Computed values

- CaAl<sub>2</sub>Br<sub>8</sub> (C2/m): DFT-HSE06 theoretical band gap 5.23 eV
- C<sub>14</sub>H<sub>26</sub>Cu<sub>2</sub>N<sub>4</sub>O<sub>10</sub> (P-1): DFT-HSE06 theoretical band gap 3.43 eV
- CaZrSe<sub>3</sub> (Pnma): DFT-HSE06 theoretical band gap 0.86 eV
- Y<sub>2</sub>V<sub>3</sub>O<sub>9</sub> (P2<sub>1</sub>): DFT-HSE06 theoretical band gap 2.08 eV